First-principles data

Crystal  Symmetry  Theory  Result
orthorhombic Ca$_3$H$_5$Cl  Cmcm  r2SCAN  volume 13.7 Å³ per atom
Y5SbS5  C2/m  r2SCAN+rVV10  interband ε2 (0.5 eV) 8.5; interband ε2 (0.75 eV) 7.9; interband ε2 (1 eV) 3.5; interband ε2 (1.25 eV) 2.8; interband ε2 (1.5 eV) 1.6; interband ε2 (2 eV) 0.73